crystal  space group  functional  result
lanthanum hafnium antimonide La3HfSb5  #193  DFT-PBEsol  crystal density 8.13 g cm⁻³; density of states at the Fermi level 0.32 per eV per atom
RbNbO(AsO4)Cl  #129  DFT-r2SCAN  V/N 19.3 Å³/atom
B9O  #12  DFT-r2SCAN  calculated VBM–CBM gap 2.65 eV
LuBrF2  #164  PBE0  net magnetization 0.00 μB/atom